DFT results

We ran LAK ΔSCF on r2SCAN geometries on an In atom (neighbours O at 2.04, 2.05, 2.05 and 2.16 Å; nearest metal Zn at 3.21 Å; 2.32 Å from the defect) at an O vacancy (charge +2; the missing O was bonded to 3 In and 1 Ga; nearest metals Ga at 2.1 Å, In at 2.3 Å, In at 2.6 Å, In at 2.6 Å and Ga at 3.3 Å) in low-density a-InGaZnO₄ (ρ = 5.53 g/cm³) (remark: not checked against measurements; a learned potential made the glass; includes a lasting rearrangement of the glass; without the cell's charged background, about 0.2 eV higher per unit of positive charge) and found that its In 3d core-level shift (CLS) from the mean In binding energy in the pristine film is 0.60 eV.
When an In atom (with a share of the trapped electrons; neighbours O at 2.17, 2.17, 2.37, 2.47 and 2.56 Å; nearest metal In at 2.79 Å; 3.9 Å from the defect) at an O vacancy holding one H (charge -1; as H on metal; the missing O was bonded to 1 In, 1 Ga and 1 Zn; nearest metals Ga at 1.9 Å, Zn at 1.9 Å, In at 2.2 Å, In at 3.5 Å and Ga at 3.5 Å) in amorphous In-Ga-Zn oxide (In:Ga:Zn = 2:1:2) is calculated with LAK ΔSCF on r2SCAN geometries (remark: not checked against measurements; a learned potential made the glass; it may ionize in a larger cell; metals trap two of the electrons, and in HSE06 such forms are almost never as stable as charge +1; without the cell's charged background, about 0.2 eV higher per unit of positive charge), the In 3d core-level shift (CLS) from the mean In binding energy in the pristine film is -0.71 eV.
We ran LAK ΔSCF on r2SCAN geometries on an In atom (with a share of the trapped electrons; neighbours O at 2.09, 2.14, 2.14 and 2.47 Å; nearest metal In at 3.04 Å; 4.18 Å from the defect) at interstitial H (charge -1; as a hydroxyl; nearest metals In at 2.3 Å, In at 2.6 Å, In at 2.7 Å, In at 2.8 Å and In at 3.0 Å) in am-In₂O₃ (remark: not checked against measurements; a learned potential made the glass; it may ionize in a larger cell; metals trap two of the electrons, and in HSE06 such forms are almost never as stable as charge +1; includes a lasting rearrangement of the glass; without the cell's charged background, about 0.2 eV higher per unit of positive charge) and found that its In 3d core-level shift (CLS) from the mean In binding energy in the pristine film is -0.43 eV.
When an In atom (with a share of the trapped electrons; neighbours O at 2.09, 2.25, 2.34 and 2.45 Å; nearest metal Ga at 2.61 Å; 1.09 Å from the defect) at an O vacancy (charge 0; the missing O was bonded to 1 In and 2 Ga; nearest metals In at 1.1 Å, Ga at 1.5 Å, Ga at 3.2 Å, Ga at 3.3 Å and Ga at 3.4 Å) in a-In–Ga–Zn–O with cation ratio In:Ga:Zn = 1:4:1 is calculated with LAK ΔSCF on r2SCAN geometries (remark: not checked against measurements; a learned potential made the glass; includes a lasting rearrangement of the glass), the In 3d core-level shift (CLS) from the mean In binding energy in the pristine film is 0.10 eV.
We ran HSE06 ΔSCF on r2SCAN geometries on an In atom (with a share of the trapped electrons; neighbours O at 2.07, 2.09 and 2.20 Å; nearest metal In at 2.71 Å; 3.1 Å from the defect) at an O vacancy holding one H (charge -1; as H on metal; the missing O was bonded to 3 In and 1 Ga; nearest metals In at 2.0 Å, Ga at 2.1 Å, In at 2.5 Å, In at 3.3 Å and In at 3.6 Å) in amorphous In-Ga-O with In:Ga = 3:1 (remark: not checked against measurements; a learned potential made the glass; it may ionize in a larger cell; metals trap two of the electrons, and in HSE06 such forms are almost never as stable as charge +1; includes a lasting rearrangement of the glass; without the cell's charged background, about 0.2 eV higher per unit of positive charge) and found that its In 3d core-level shift (CLS) from the mean In binding energy in the pristine film is -0.80 eV.
When an In atom (neighbours O at 2.00, 2.06, 2.10, 2.18 and 2.33 Å; nearest metal In at 3.24 Å; 2.87 Å from the defect) at interstitial H (charge +1; as a hydroxyl; nearest metals In at 2.5 Å, In at 2.6 Å, In at 2.7 Å, In at 2.9 Å and In at 3.0 Å) in amorphous In-Zn-O with In:Zn = 5:1 is calculated with r2SCAN ΔSCF (remark: not checked against measurements; a learned potential made the glass; without the cell's charged background, about 0.2 eV higher per unit of positive charge), the In 3d core-level shift (CLS) from the mean In binding energy in the pristine film is 0.17 eV.
We ran HSE06 ΔSCF on an In atom (bonded to 5 O at 2.07 to 2.28 Å; 5.5 Å into the amorphous InGaZnO4 from the interface) in a stack of non-crystalline HfO₂ layer over a non-crystalline InGaZnO₄ underlayer (remark: atoms' shifts narrowly missed their lab check; one small model of the interface) and found that its In 3d CLS vs. mean BE inside a-InGaZnO₄ is 0.09 eV.
We ran r2SCAN ΔSCF on an In atom (neighbours O at 2.15, 2.16, 2.20, 2.26 and 2.27 Å; H at 1.78 Å; nearest metal Ga at 3.13 Å; 1.78 Å from the defect) at interstitial H (charge -1; as H on metal; nearest metals In at 1.8 Å, Zn at 1.8 Å, In at 2.8 Å, Zn at 2.8 Å and Zn at 3.0 Å) in a-In–Ga–Zn–O with cation ratio In:Ga:Zn = 3:1:2 (remark: not checked against measurements; a learned potential made the glass; usually not the lowest form at this charge; includes a lasting rearrangement of the glass; without the cell's charged background, about 0.2 eV higher per unit of positive charge) and found that its In 3d core-level shift (CLS) from the mean In binding energy in the pristine film is -0.19 eV.
When an In atom (with a share of the trapped electrons; neighbours O at 2.13, 2.14, 2.14 and 2.21 Å; nearest metal Zn at 2.66 Å; 2.18 Å from the defect) at an O vacancy (charge 0; the missing O was bonded to 1 In and 3 Zn; nearest metals Zn at 1.6 Å, Zn at 1.7 Å, In at 2.2 Å, Zn at 2.6 Å and Zn at 3.1 Å) in amorphous In-Zn-O with In:Zn = 1:5 is calculated with LAK ΔSCF on r2SCAN geometries (remark: not checked against measurements; a learned potential made the glass), the In 3d core-level shift (CLS) from the mean In binding energy in the pristine film is -0.32 eV.
When an In atom (neighbours O at 2.07, 2.10, 2.12, 2.26 and 2.36 Å; H at 1.87 Å; nearest metal Ga at 3.04 Å; 1.87 Å from the defect) at interstitial H (charge -1; as H on metal; nearest metals In at 1.9 Å, In at 2.0 Å, In at 2.4 Å, Ga at 2.7 Å and Ga at 3.2 Å) in amorphous In-Ga-O with In:Ga = 2:1 is calculated with LAK ΔSCF on r2SCAN geometries (remark: not checked against measurements; a learned potential made the glass; usually not the lowest form at this charge; without the cell's charged background, about 0.2 eV higher per unit of positive charge), the In 3d core-level shift (CLS) from the mean In binding energy in the pristine film is -0.38 eV.
We ran LAK ΔSCF on r2SCAN geometries on an In atom (with a share of the trapped electrons; neighbours O at 2.22, 2.26, 2.30, 2.34 and 2.35 Å; nearest metal Zn at 2.60 Å; 2.82 Å from the defect) at interstitial H (charge -1; as a hydroxyl; nearest metals Zn at 2.5 Å, In at 2.8 Å, In at 2.8 Å, Ga at 3.0 Å and Ga at 3.1 Å) in a-In–Ga–Zn–O with cation ratio In:Ga:Zn = 4:1:1 (remark: not checked against measurements; a learned potential made the glass; it may ionize in a larger cell; metals trap two of the electrons, and in HSE06 such forms are almost never as stable as charge +1; without the cell's charged background, about 0.2 eV higher per unit of positive charge) and found that its In 3d core-level shift (CLS) from the mean In binding energy in the pristine film is -0.45 eV.
When an In atom (neighbours O at 2.03, 2.06, 2.23, 2.29, 2.31 and 2.35 Å; nearest metal Zn at 2.99 Å; 2.68 Å from the defect) at interstitial H (charge +1; as a hydroxyl; nearest metals In at 2.7 Å, In at 2.7 Å, In at 2.8 Å, In at 3.2 Å and Ga at 3.4 Å) in a-In–Ga–Zn–O with cation ratio In:Ga:Zn = 2:1:1 is calculated with HSE06 ΔSCF on r2SCAN geometries (remark: not checked against measurements; a learned potential made the glass; without the cell's charged background, about 0.2 eV higher per unit of positive charge), the In 3d core-level shift (CLS) from the mean In binding energy in the pristine film is 0.25 eV.